{"formula": "β-Ga2O3", "sg": "C2/m, No. 12", "case": "Fe replacing Ga paired with Sn replacing Ga (Fe_Ga–Sn_Ga), charge +1, spin 5/2, on the Ga site with 6 O at a mean 2.00 Å and the Ga site with 6 O at a mean 2.00 Å, about C1 symmetry, nucleus: Ga with 4 O at 1.83 to 1.86 Å, 3.26 Å from the atom with the most spin", "xc": "DFT-HSE06", "remark": "the isotropic part lacks core polarization", "isotropic hyperfine parameter a(⁶⁹Ga) [MHz]": 4.87, "b(⁶⁹Ga) (axial hf term, A∥ = a + 2b) [MHz]": 0.79}
{"formula": "GaN", "case": "As replacing N paired with Mg replacing Ga (As_N–Mg_Ga), charge 0, spin 1/2, about C3v symmetry, nucleus: Ga with 4 N at 1.91 to 1.96 Å, 3.7 Å from the atom with the most spin, mean of 6 alike", "xc": "r²SCAN on HSE06 geometries", "remark": "the isotropic part lacks core polarization; in a test radical the isotropic part was over 25% off the all-electron value", "isotropic hyperfine parameter a(⁶⁹Ga) [MHz]": -9.77, "b(⁶⁹Ga) (axial hf term, A∥ = a + 2b) [MHz]": 0.30}